Crystal & Case & Functional & Remark & Result \\
\hline
CH$_{2}$CHCCH$_{2}$* + O* -> CH$_{2}$CHCCH* + OH* on Rh (211) & - & rev-vdW-DF2 & not checked against measurements & reaction energy (each species adsorbed separately) -0.61 eV \\
reaction dmap* → CH3N(CH3)CH2C(CH3)O* + H* on Ni/Si-terminated NiSi(111) & dmap: 1-dimethylamino-2-propoxide & r2SCAN+rVV10//rev-vdW-DF2 & not checked against measurements & reaction energy (each species adsorbed separately) -0.51 eV \\
dissociation of SiIOC(CH$_{3}$)(CHC(CH$_{3}$)(O))* into acac* and SiI* on Si-terminated CoSi$_{2}$(111) & acac: acetylacetonate & r2SCAN+rVV10//rev-vdW-DF2 & not checked against measurements & reaction energy (each species adsorbed separately) 0.33 eV \\
non-crystalline Si$_{2}$N$_{2}$O with functional groups at areal densities of 1.7 nm⁻² (NH$_{2}$), 3.4 nm⁻² (OH) and 3.4 nm⁻² (NH) & etch step (*NH)2(*O)SiF + HF(g) → (*NH)2SiF2 + *OH (HF breaking the Si-O back bond), at the Si that starts bonded to F at 1.59, O at 1.64, N at 1.69 and N at 1.71 Å, whose 1.64 Å bond breaks, 1.18 nm² cell & RPBE//r2SCAN+rVV10 & not checked against measurements; its edge-sharing tetrahedra may be unusually reactive; one patch of a glass that a learned potential made; one site of one small amorphous model; the surface is metastable, as it has a lower form & reaction energy (from the separated reactants to the product) -0.40 eV \\